crystal	symmetry	system	functional	result
Eu(BF4)2	C2/m	-	r²SCAN shifted to the HSE06 gap	direct absorption edge (α = 1 μm⁻¹) 5.04 eV; computed onset–gap separation (E_onset − E_gap) 0.29 eV; direct absorption edge (α = 10 μm⁻¹) 5.94 eV; direct-transition absorption coefficient α(589 nm) 0.00 per μm; ideal solar cell efficiency η (thickness L = 0.5 μm, direct absorption) 0.0 %
Ca8ZnGa2	C2/m	-	DFT (r2SCAN)	Drude plasma frequency 1.83 eV; √⟨v_F²⟩ 3.46 ×10⁵ m/s; ρ0λ product 53.6 ×10⁻¹⁶ Ω m²; lowest plasma frequency ωp 1.26 eV; largest principal plasma frequency 2.11 eV; resistivity × MFP along the best axis 42.5 ×10⁻¹⁶ Ω m²
RbNpH2Br8	P-1	237Np Mössbauer effect	r²SCAN+rVV10	Np IS vs. NpAl2 -19 mm/s
Sc2Ru2C3	C2/m	-	DFT (r2SCAN)	heat of formation -0.39 eV atom⁻¹